First-principles data

[DFT (r2SCAN)] V3CaO5 [Cmcm]: calculated Eg = 0.16 eV
[r2SCAN+rVV10] Al3LuC3 [Pbca]: cell volume per atom = 12.0 Å^3/atom
[r2SCAN+rVV10] PtTe5 [P2/m]: heat of formation = -0.17 eV/atom
[r2SCAN+rVV10] GaIn2Na [Pnma], (011) face: work function = 3.25 eV
[r2SCAN+rVV10] Nb2YO6 [C2/m]: net magnetization = 0.00 μB per atom
[r2SCAN+DMFT at 600 K with a fixed double counting] HoFeCo [Imma] (remark: 4f levels left out): DMFT luminous transmittance of a 10 nm thick metallic film = 21 %, paramagnetic gap from the DMFT optics calculation = 0.0 eV, conductivity spectral weight from 0 to 0.5 eV in DMFT, normalised to its band-theory value = 107 %, α(5000 nm) from DMFT = 27.2 per μm, 5000 nm optical reflectivity within DMFT = 83 %, flat-surface solar absorptivity calculated by DMFT = 36.5 %
[G0W0@r2SCAN (with r2SCAN's spin-orbit coupling added)] tetragonal thallium monoselenide: calculated lowest direct G₀W₀ quasiparticle gap including SOC = 1.21 eV, calculated ΔEg (direct minus fundamental, SOC-corrected G0W0) = 0.52 eV
[DFT (r2SCAN)] Zr6CoAl2 [P-62m]: density ρ = 6.04 g/cm^3, energy relative to the most stable decomposition products = 9 meV atom⁻¹, cohesive energy Ec = 5.45 eV/atom, total DOS at the Fermi energy = 1.00 per eV per atom; vs experiment: density = 6.08 g/cm³ (β1-K2UF6 type, X-ray density, X-ray powder diffraction)
[DFT (r2SCAN)] Zr3Hf4N8 [C2/m], (20-1) face: γ_surf = 1.53 J m⁻²
[an independent-particle absorption spectrum (r2SCAN+rVV10, shifted to HSE06's gap)] CdCa3O4 [Cmmm] (remark: by direct transitions alone, 0.33 eV above the indirect gap): photon energy at α = 1 × 10⁴ cm⁻¹ = 4.59 eV
[DFT (r2SCAN)] MgCa2Na4Si2N6 [C2/m]: density ρ = 2.94 g/cm^3, energy relative to the most stable decomposition products = 68 meV atom⁻¹, cohesive energy Ec = 4.06 eV/atom
[DFT (r2SCAN)] aluminum arsenide: density ρ = 3.70 g/cm^3, energy relative to the most stable decomposition products = -626 meV atom⁻¹, cohesive energy Ec = 3.86 eV/atom; vs experiment: density = 3.76 g/cm³ (cubic, 300 K), cohesive energy = 4 eV per atom (zincblende)
[DFT (r2SCAN)] ZrSc7N8 [Fm-3m]: rigidity modulus = 173 GPa, Young's modulus of elasticity = 411 GPa
[DFT (r2SCAN)] TiHf7O16 [P-1], (1-31) face: γ_surf = 1.36 J m⁻²
[DFT (r2SCAN)] AlY2 [Pnma]: lowest principal value of ρe-ph at room temperature from r2SCAN with any correction for spin-orbit interaction = 82.39 uOhm cm
[r2SCAN+rVV10] RuMg2Ge [Fm-3m]: maximum local magnetic moment = 0.89 μB, saturation magnetization = 0.00 T, magnitude of the spin polarisation P at the Fermi energy = 0.00 %, magnetic energy difference ΔE = E_other − EFM (lowest-energy other order) = -24 meV per magnetic atom
[r2SCAN+rVV10] B20 MnSi [P213]: density ρ = 5.87 g/cm^3, energy relative to the most stable decomposition products = -15 meV atom⁻¹, cohesive energy Ec = 4.51 eV/atom, total DOS at the Fermi energy = 0.24 per eV per atom; vs experiment: density = 5.98 g/cm³ (cubic)
[the Bethe-Salpeter equation for an X-ray absorption spectrum (on r2SCAN's bands)] AlGaN2 [Pna2_1], element: N, site: N2: σ_abs at the first N K-edge XAS peak (BSE) = 2.57 Mb
[hybrid DFT (HSE06)] strontium zinc oxide [Pnma]: minimum vertical separation between the two lowest conduction bands near the CBM (HSE06, up to 5 eV) = 1.37 eV
[DFT (r2SCAN)] Hg2GeSiP4 [I-4]: r2SCAN phonon thermal conductivity in the a direction at room temperature from Boltzmann transport theory = 2.74 W/m·K, b-axis κl at room temperature obtained by solving the BTE with the r²SCAN functional = 2.74 W/m·K, r2SCAN BTE lattice thermal conductivity along c at room temperature = 2.37 W/m·K, κ-weighted median phonon MFP (r2SCAN, BTE, 300 K) = 80.2 nm, r2SCAN-BTE orientationally averaged lattice thermal conductivity at room temperature in the isotopically pure limit = 2.67 W/m·K, four-phonon contribution to the total scattering rate of heat-carrying phonons at room temperature (BTE, r2SCAN) = 26.5 %
[DFT (r2SCAN)] Rh3Ca2Si5 [C2/c]: net magnetization = 0.00 μB per atom
[DFT (r2SCAN)] Ga7Rb [R-3m]: minimum eigenvalue of the electron-phonon resistivity tensor ρe-ph at room temperature = 77.49 uOhm cm
[DFT-PBEsol] MnU [Fd-3m], (210) face: work function = 3.69 eV
[r2SCAN+D4, with independent particles] Sb2Se [P-3m1]: film k at 193 nm = 1.58, n_film(193 nm) = 0.82